Formula & Symmetry & Theory & Remark & Energy of mixing ΔE$_{mix}$ (reference states: RbGdSe$_{2}$ and CsGdSe$_{2}$, both in space group R$\bar{3}$m) [meV/atom] \\
\hline
CsRbGd2Se4 & P2/m & HSE06 & doubtful: it includes the strain energy of another functional's geometry & 3.905 \\